Simulation summary

crystal & symmetry & method & atomic volume [Å3/atom] \\
\hline
Y2Zn3Si & Pmc21, no. 26 & DFT-r2SCAN & 19.5 \\